Crystal & Case & Method & Remark & Result \\
\hline
clean (0001) surface of ruthenium & surface Ru atom (bonded to H and 9 Ru; level with the adsorbate-free surface's top heavy atom; one of 6 alike) beside reacted PH3 (split into P (on Ru) and 3 × H (on Ru)), surface coverage 0.99 nm⁻² & RPBE ΔSCF on r²SCAN+rVV10 geometries & its lab check passed, but had no case like this; other products may be lower & Ru 3d5/2 core-electron binding energy (CEBE) from E$_{F}$ on a scale anchored to one measured line 279.70 eV; Ru 3d5/2 relative binding energy (substrate line set to zero) -0.29 eV \\
bare RuAl(110) surface & surface Ru atom (bonded to H, 6 Al and 4 Ru, and to C of the adsorbate; 0.1 Å above the adsorbate-free surface's top heavy atom) beside intact adsorbed C2H4, surface coverage 1.00 nm⁻² & r²SCAN ΔSCF on r²SCAN+rVV10 geometries & its lab check passed, but had no case like this; its calibration, in a metal, may not carry over & Ru 3d5/2 core-electron binding energy (CEBE) from E$_{F}$ on a scale anchored to one measured line 278.70 eV \\